Calculated properties

Within DFT (PBE), a neutral O vacancy defect (VO) (next to 4 Ba and 2 Sr) in SrBa5O6 [C2/m, #12] (24-atom cell) is found to have a M_tot per cell of 0.000 μ_B and a maximum atom-resolved spin moment of 0.000 μ_B. A neutral Cu interstitial in Ga2AlPAs2 [P3m1] (24-atom cell) was studied in PBE+D3 (remark: doubtful), where its M_tot per cell equals 0.158 μ_B and its maximum atom-resolved spin moment equals 0.013 μ_B. Within DFT (PBE), a substitutional Ag impurity at the Cd site (AgCd) in zinc-blende cadmium selenide (1 in 16) (remark: doubtful) is found to have a M_tot per cell of 0.138 μ_B and a maximum atom-resolved spin moment of 0.016 μ_B. P substituting for S (next to 2 Zn) in MgCd2ZnS2O2 [Amm2] (1 in 8) was studied in DFT (PBE), where its M_tot per cell equals 0.945 μ_B and its maximum atom-resolved spin moment equals 0.220 μ_B. Within DFT (r2SCAN), a substitutional Cu impurity at the Ca site (CuCa) in MnCaLi3N3 [R-3, #148] (1 in 4) (remark: doubtful: the moment doesn't fit the electron count, so bands are partly filled on this k-mesh) is found to have a M_tot per cell of 0.744 μ_B and a maximum atom-resolved spin moment of 1.939 μ_B. A neutral N vacancy defect (VN) (site 2 of 4) in tin nitride [P31c, #159] (28-atom cell) was studied in DFT (PBE) (remark: doubtful), where its M_tot per cell equals 0.247 μ_B and its maximum atom-resolved spin moment equals 0.026 μ_B. Within DFT (r2SCAN), a neutral vanadium antisite on the Si site in CoVSi [F-43m, #216] (24-atom cell) is found to have a M_tot per cell of 0.938 μ_B and a maximum atom-resolved spin moment of 0.512 μ_B. A neutral Ge vacancy defect (VGe) in GeSiC2 [R3m, #160] (28-atom cell) was studied in DFT (LDA) (remark: doubtful: the moment doesn't fit the electron count, so bands are partly filled on this k-mesh), where its M_tot per cell equals 1.734 μ_B and its maximum atom-resolved spin moment equals 0.440 μ_B. A substitutional vanadium impurity at the Zr site in TiZr2HfO8 [C222, #21] (16.7% V) was studied in DFT (PBE), where its M_tot per cell equals 1 μ_B and its maximum atom-resolved spin moment equals 1.039 μ_B. A neutral Nb vacancy defect (VNb) in NbTaNa2O6 [R-3, #148] (40-atom cell) was studied in DFT (PBE), where its M_tot per cell equals 4.999 μ_B and its maximum atom-resolved spin moment equals 0.491 μ_B. Within DFT (r2SCAN), a neutral Li interstitial defect (Li_i) in zinc-blende beryllium selenide [F-43m, #216] (32-atom cell) (remark: doubtful) is found to have a M_tot per cell of 0.352 μ_B and a maximum atom-resolved spin moment of 0.007 μ_B. A substitutional Ti impurity at the In site (TiIn) in InNaSe2 [R-3m, #166] (25% Ti) was studied in DFT (r2SCAN) (remark: doubtful), where its M_tot per cell equals 0.999 μ_B. A substitutional P impurity at the O site (PO) in zirconia [P4_2/nmc, #137] (1 in 16) was studied in DFT (LDA), where its M_tot per cell equals 0.994 μ_B and its maximum atom-resolved spin moment equals 0.256 μ_B. Within DFT (PBEsol), a substitutional C impurity at the N site (CN) (3-fold site) in GaSr6N5 [P6_3/mcm, #193] (1 in 10) is found to have a M_tot per cell of 1 μ_B and a maximum atom-resolved spin moment of 0.305 μ_B. Within DFT (r2SCAN), a neutral Cu interstitial defect (Cu_i) in GeSi5C6 [P3m1, #156] (48-atom cell) (remark: doubtful) is found to have a M_tot per cell of 0.193 μ_B and a maximum atom-resolved spin moment of 0.005 μ_B. Within DFT (PBE), a neutral Fe vacancy defect (VFe) in AlFeBi2O6 [R3, #146] (40-atom cell) (remark: not the ground state) is found to have a M_tot per cell of 12 μ_B and a maximum atom-resolved spin moment of 3.085 μ_B. A neutral N vacancy (site 2 of 4) in ScAl5N6 [R3] (24-atom cell) was studied in DFT (r2SCAN), where its M_tot per cell equals 0.999 μ_B and its maximum atom-resolved spin moment equals 0.297 μ_B. Within hybrid DFT (HSE06), Te substituting for As in a sheet of As (1 in 32) (remark: doubtful) is found to have a M_tot per cell of 1 μ_B. Fe substituting for Ti in Sr2TiMoO6 [I4/m] (1 in 4) was studied in DFT (PBEsol) (remark: doubtful), where its M_tot per cell equals 1.653 μ_B. Within HSEsol, a substitutional Ge impurity at the P site (GeP) in boron thiophosphate [I222, #23] (under +2.4% of biaxial strain in the (001) plane, 16.7% Ge) (remark: doubtful) is found to have a M_tot per cell of 0.002 μ_B and a maximum atom-resolved spin moment of 0.000 μ_B. A substitutional Sc impurity at the Mg site (ScMg) in OsMg2H6 [Fm-3m, #225] (1 in 8) was studied in hybrid DFT (HSE06) (remark: doubtful), where its M_tot per cell equals 0.500 μ_B and its maximum atom-resolved spin moment equals 0.071 μ_B. A neutral N vacancy defect (VN) (site 3 of 3) in AlGa5N6 [P31m, #157] (36-atom cell) was studied in DFT (PBEsol) (remark: doubtful: the moment doesn't fit the electron count, so bands are partly filled on this k-mesh), where its M_tot per cell equals 0.553 μ_B and its maximum atom-resolved spin moment equals 0.057 μ_B. A neutral In-on-Sb antisite (site 3 of 4) in In5AlSb6 [Pmm2] (24-atom cell) was studied in DFT (PBEsol) (remark: doubtful), where its M_tot per cell equals 0.189 μ_B and its maximum atom-resolved spin moment equals 0.014 μ_B. A neutral Zr vacancy defect (VZr) (4-fold site) in Zr3GeO8 [I-42m, #121] (24-atom cell) was studied in SCAN, where its M_tot per cell equals 4 μ_B and its maximum atom-resolved spin moment equals 0.696 μ_B. Sn substituting for In in a sheet of InSe (1 in 24) was studied in HSE06+D3(BJ) (remark: doubtful), where its M_tot per cell equals 1 μ_B. A substitutional Bi impurity at the Mn site (BiMn) in MnK2Te2 [C2/c, #15] (1 in 6) was studied in DFT (PBE), where its M_tot per cell equals 26 μ_B and its maximum atom-resolved spin moment equals 4.215 μ_B. Within r²SCAN+rVV10, a neutral As vacancy (site 1 of 2) in B3As2Sb [P3m1] (24-atom cell) is found to have a M_tot per cell of 1 μ_B and a maximum atom-resolved spin moment of 0.339 μ_B. Within DFT (PBEsol), Cd substituting for Li (site 1 of 2) in Li4NaF5 [I4/mmm] (1 in 20) is found to have a M_tot per cell of 1 μ_B and a maximum atom-resolved spin moment of 0.135 μ_B. A substitutional vanadium impurity at the Ti site (site 2 of 2) in Ti3HfO8 [C222, #21] (1 in 9) was studied in LDA+U, where its M_tot per cell equals 1.001 μ_B and its maximum atom-resolved spin moment equals 0.963 μ_B. Within DFT (PBE), a neutral Ge antisite on the Te site (GeTe) (site 2 of 2) in CdCu2GeTe4 [C2, #5] (under +0.75% of biaxial strain in the (110) plane, 32-atom cell) (remark: doubtful) is found to have a M_tot per cell of 0.141 μ_B and a maximum atom-resolved spin moment of 0.018 μ_B. A substitutional Ge impurity at the Al site (GeAl) (site 2 of 5) in Al5P4As [R3m, #160] (6.67% Ge) was studied in DFT (PBEsol) (remark: doubtful), where its M_tot per cell equals 0.062 μ_B and its maximum atom-resolved spin moment equals 0.009 μ_B. A substitutional N impurity at the O site (N_O) (next to 1 V) in VTaO5 [P2_1/m, #11] (5% N) was studied in PBE+U, where its M_tot per cell equals 1 μ_B and its maximum atom-resolved spin moment equals 0.501 μ_B.